Calculated properties

## single Cl adatom on uncoated GaN(101̄0)
transition-state theory on HSE06//r2SCAN+rVV10 with r2SCAN+rVV10's prefactor results
remark: the same calculation in r2SCAN+rVV10 missed its lab check on barriers
hop frequency per pathway in the second easiest direction at 25 °C: 4.3e-15 s⁻¹
hop frequency per pathway in the second easiest direction at 100 °C: 1.2e-09 s⁻¹
hop frequency per pathway in the second easiest direction at 250 °C: 0.0019 s⁻¹
hop frequency per pathway in the second easiest direction at 400 °C: 5.3 s⁻¹

## single S adatom on uncoated AlN(101̄0)
transition-state theory on r2SCAN+rVV10 results
remark: this method missed its lab check on barriers
hop frequency per pathway in the second easiest direction at 25 °C: 3.5e-12 s⁻¹
hop frequency per pathway in the second easiest direction at 100 °C: 3.6e-07 s⁻¹
hop frequency per pathway in the second easiest direction at 250 °C: 0.18 s⁻¹
hop frequency per pathway in the second easiest direction at 400 °C: 270 s⁻¹

## individual Au atom on the (110) surface of Ag
transition-state theory on r2SCAN+rVV10 results
remark: this method missed its lab check on barriers
hop frequency per pathway in the second easiest direction at 25 °C: 1.5e-07 s⁻¹
hop frequency per pathway in the second easiest direction at 100 °C: 0.0010 s⁻¹
hop frequency per pathway in the second easiest direction at 250 °C: 25 s⁻¹
hop frequency per pathway in the second easiest direction at 400 °C: 6600 s⁻¹

## a single F adatom on Rh(110)
transition-state theory on r2SCAN+rVV10 with PBEsol's prefactor results
remark: this method missed its lab check on barriers; the slab's magnetism may be an artefact
hop frequency per pathway in the second easiest direction at 25 °C: 2.3e+09 s⁻¹
hop frequency per pathway in the second easiest direction at 100 °C: 1e+10 s⁻¹
hop frequency per pathway in the second easiest direction at 250 °C: 5.4e+10 s⁻¹
hop frequency per pathway in the second easiest direction at 400 °C: 1.4e+11 s⁻¹

## single Ge adatom on uncoated GaAs(110)
transition-state theory on rev-vdW-DF2 with r2SCAN+rVV10's prefactor results
remark: the same calculation in r2SCAN+rVV10 missed its lab check on barriers
hop frequency per pathway in the second easiest direction at 25 °C: 0.00095 s⁻¹
hop frequency per pathway in the second easiest direction at 100 °C: 1.1 s⁻¹
hop frequency per pathway in the second easiest direction at 250 °C: 3700 s⁻¹
hop frequency per pathway in the second easiest direction at 400 °C: 330000 s⁻¹